r2SCAN on HSE06 geometries gives the cobalt interstitial in zinc blende Si₀.₅Ge₀.₅ (an ordered alloy, charge +1, spin 1, about Td symmetry, nucleus: Si with 4 Ge at 2.40 to 2.44 Å and 1 Co at 2.45 Å, 2.45 Å from the atom with the most spin, mean of 4 alike) an atomic spin population (Voronoi partitioning) of 0.034 electrons.

r2SCAN molecular dynamics gives one impact of a neutral 35 eV Ar atom on restructured a-Si₃N₄ with NH₂ and NH (incident along the surface normal, impact point 0.1 Å from the centre of the widest gap among the topmost atoms, path 1.87 Å from H at 2.1 Å below the top and 0.54 Å from N at 3.1 Å below the top, substrate at 0 K) (remark: the total energy wasn't well conserved; the slab is thin for this impact; one trajectory, not a mean; a learned potential made the glass) a kinetic energy of all atoms neither sputtered nor reflected at the end of the run (354 fs) of 5.68 eV, a net potential energy gained by the end of the 354 fs simulation of 8.97 eV and a dissipated energy E_diss from damping that mimics the surrounding solid (end of run, 354 fs) of 19.55 eV.

DD-r2SCAN predicts that the complex formed by a zinc substitutional on gallium and a silicon substitutional on gallium in beta-Ga₂O₃ (ground-state structure at each charge state q) (remark: the supercell may bias an open shell's anisotropy; not checked against measurements) has a lowest principal value of the defect elastic dipole, q = +1, Fermi energy at the valence-band maximum (expansion positive) of -3.3 eV, a middle of the three eigenvalues of the elastic dipole P, charge state q = +1, Fermi level pinned at the VBM, P > 0 for expansion of -0.9 eV and a largest principal elastic dipole component, q = +1, Fermi level referenced to and set at the VBM (positive sign for lattice dilation) of 1.6 eV.

r²SCAN predicts that the C-H interstitial pair in cubic RuAl (space group Pm3̄m) (CsCl structure type, 108-site supercell model, r = 2.37 Å, 2 common host neighbors, C next to 2 Al and 4 Ru, H next to 2 Ru and 2 Al) has a relaxation volume change ΔV_rel on pairing of 0.0 Å³, a maximum host-atom displacement of 0.45 Å, a C Bader charge of -1.51 e, a minimum C-Al distance of 1.93 Å, a H Bader charge of -0.45 e and a minimum H-Ru distance of 1.64 Å.

GGA-PBEsol gives N diffusion along the symmetric tilt grain boundary of hcp Ru with boundary plane (202̄1) and tilt axis [12̄10] (remark: the same calculation in r2SCAN missed its lab check) a N interstitial migration barrier along [12̄10] of 0.96 eV and a N interstitial migration barrier along [101̄4̄] of 2.34 eV.

transition-state theory on r2SCAN+rVV10 predicts that the reaction SnH4(g) → SnH3* + H* (dissociative adsorption) at the two atoms of one dimer (bare Ge and bare Ge) on clean germanium (001) surface with a 2×1 reconstruction (2.56 nm² supercell) (remark: this method missed its lab check on barriers; a barrierless path may exist) has a log10(rate/s⁻¹) per free site from the gas at 1 Torr, 500 °C of 4.4, a common logarithm of the rate constant in s⁻¹ for the adsorbed reactant to cross the barrier at 300 °C of 10.8, a common logarithm of the rate constant in s⁻¹ for the adsorbed reactant to cross the barrier at 400 °C of 11.0 and a common logarithm of the rate constant in s⁻¹ for the adsorbed reactant to cross the barrier at 500 °C of 11.1.

r2SCAN+rVV10//rev-vdW-DF2 gives the reaction HCOOH* → COOH* + H* on Rh(111) precovered with 1.9 (MeCp) per nm² (1.57 nm² cell) (remark: the same calculation in rev-vdW-DF2 missed its lab check on clean surfaces' barriers; the slab's lower magnetic state isn't used; the clean surface's cell may differ in width; the clean surface's value is doubtful) a TS energy shift, covered minus clean surface, gas-referenced of 0.05 eV.

CCSD(T)//ωB97X-D3(BJ) predicts that the gas-phase ion-pair formation e⁻ + PdCp(OH) → Pd(OH)⁻ + Cp⁺ + e⁻ (remark: not checked against measurements; a ground state's spin is unsure) has a thermodynamic threshold energy at 0 K of 9.32 eV.

r²SCAN gives sodium in place of an titanium atom in amorphous Ru₅₀Ti₅₀ (avg. over sites) (remark: not checked against measurements; a learned potential made the glass; some hops don't start from their lowest state; only 1 site gave a value; sites were chosen for an easy hop of the host's atom) a binding energy to a neighboring Ti vacancy (positive = attractive) of 0.02 eV.

DD-PBE0 on HSE06 geometries gives a palladium substitutional on silicon in 4H-SiC (space group P6₃mc) (4H polytype, charge 0, spin 1, on the hexagonal site of Si, about Cs symmetry, nucleus: C with 4 Si at 1.88 to 1.89 Å, 4.76 Å from the atom with the most spin, mean of 3 alike) (remark: the ground state is unsure) an isotropic ¹³C hyperfine coupling constant of 7.25 MHz, an anisotropic ¹³C HFC A_aniso (A∥ = A_iso + 2A_aniso) of 1.46 MHz and an atomic spin population (Voronoi partitioning) of 0.027 electrons.

a collision-limit estimate on CCSD(T)//PBE0-D3(BJ) predicts that the gas-phase reaction Cu(hfac) → Cu + hfac (hfac: hexafluoroacetylacetonato) (remark: not checked against measurements; the program warned about an electronic state) has an upper limit of log10 k∞ (k∞ in s⁻¹) at 200 °C of -25.1, an upper limit of log10 k∞ (k∞ in s⁻¹) at 300 °C of -17.6 and an upper limit of log10 k∞ (k∞ in s⁻¹) at 400 °C of -12.4.

r²SCAN gives interstitial boron at the coincidence boundary between the (110) face of tetragonal WSi₂ and the Ti-terminated TiN(111) surface (one solute per 0.71 nm² of interface, lattice-matched at 4:9 surface cells with a 0.2° twist, mismatch strain of 1.2% and 0.4% taken up by TiN) (remark: not checked against measurements; an idealized interface, with no sites tried inside the TiN) a ground-state-site segregation energy from an interstitial site in bulk WSi₂ (negative if energetically favourable) of -2.19 eV.